Sc2Ni3Rh3B4 in Cmmm / PET-OMat-S (machine-learned potential) (remark: doubtful: the cell and its end members may not have kept one structure) / energy relative to the composition-weighted average of ScRh3B2 and ScNi3B2 in their P6/mmm forms: 28.93 meV per atom